DFT results

Ta2V3Mn in R-3m, on the lattice of Zr2V3Mn
functional: PET-OMat-S (machine-learned potential)
wavenumber of the lowest-lying optical phonon at the Brillouin zone centre (negative if imaginary): 121.8 cm^-1

CdZn2Te3 in C2221
functional: DFT-r2SCAN
harmonic mean of the directional hole effective masses: 0.223 m_0